DFT results

Within r²SCAN+rVV10, SbH3SO4F6 in P-1 is found to have a n(Sb 5s) per atom summed over filled states of 0.6, an occupied Sb 5s band centre relative to the VBM of -7.37 eV, a n(Sb 5p) per atom summed over filled states of 0.8, an occupied Sb 5p band centre relative to the VBM of -4.17 eV, a n(H 1s) per atom summed over filled states of 0.4 and an occupied H 1s band centre relative to the VBM of -7.96 eV.
Within r2SCAN, the rubidium uranium oxide Rb2UO4 in No. 139 is found to have a Vzz at the Rb nucleus of -1.73 ×10²¹ V/m², an asymmetry parameter of the electric field gradient at Rb of 0.00, an absolute value of eQV_zz/h at the rubidium nucleus of 5.58 MHz, a highest Rb NQR frequency of 2.79 MHz, a Vzz at the U nucleus of 37.5 ×10²¹ V/m² and an asymmetry parameter of the electric field gradient at U of 0.00.